Computed values

We ran HSE on a (10-10) slab of HgS (mercury sulfide) (space group #186) (d_slab = 3.7 Å) and found that its VBM depth below vacuum is 6.02 eV. In experiments on HgS (phase not stated), the ionisation energy is 5.9 eV (photoelectric threshold).

When a (11-20) slab of Ga3PAs2 (space group #156) (d_slab = 5.9 Å) is calculated with DFT-LDA, the VBM depth below vacuum is 5.21 eV.

We ran RPBE on the (001) surface of rock-salt CaSe (space group Fm-3m) (8.9 Å film) and found that its VBM depth below vacuum is 4.57 eV.

When a (100) slab of YTeF (space group #129) (d_slab = 6.1 Å) is calculated with GGA-PBE, the VBM depth below vacuum is 4.12 eV.

When a (311) slab of antifluorite lithium oxide (d_slab = 12.6 Å) is calculated with HSE06@PBE, the VBM depth below vacuum is 5.50 eV.

We ran PBE+D3(BJ) on the (10-10) surface of LuF3 (space group P-3m1) (6.6 Å film) and found that its VBM depth below vacuum is 8.82 eV.

When a (001) slab of zabuyelite (lithium carbonate) (d_slab = 11.5 Å) is calculated with HSE06@PBE, the VBM depth below vacuum is 7.52 eV.

When a (11-20) slab of ordered Cd0.5Hg0.5S (space group #156) (d_slab = 8.3 Å) is calculated with HSE06@PBE, the VBM depth below vacuum is 6.54 eV.

We ran r2SCAN+D3(BJ) on a two-dimensional structure of MoSTe (remark: doubtful) and found that its VBM depth below vacuum is 6.05 eV.

We ran GGA-PBEsol on a (100) slab of In2AlN3 (thickness ≈ 10 Å, indices referred to the ordered cell) and found that its VBM depth below vacuum is 5.26 eV.

We ran HSE03 on a (010) slab of ordered Sn0.5Ge0.5Te (space group #8) (d_slab = 8.6 Å) and found that its VBM depth below vacuum is 4.66 eV.

When a (010) slab of LaYO3 (lanthanum yttrium oxide) (space group #12) (d_slab = 3.8 Å) is calculated with GGA-PBEsol, the VBM depth below vacuum is 4.32 eV.